Simulation summary

Within r2SCAN meta-GGA, the scandium silver selenide ScAgSe2 in P212121 is found to have a total energy with respect to the P3m1 structure of -3.23 meV/atom.